Compound & Symmetry & Case & Theory & DOS within ~0.4 eV of EF [states/eV per atom] \\
\hline
Ge2BiInTe5 & P3m1 & point defect Sn_In, sublattice concentration 1/4 & LDA & 0.295 \\